Simulation summary

GaTeSiAs (space group P3m1) by SevenNet-0+D3(BJ) (machine-learned potential) (remark: doubtful: it relaxed to a cell whose proportions differ from the given one's by over 8%; without LO-TO splitting) => highest Γ-point phonon frequency 374 cm-1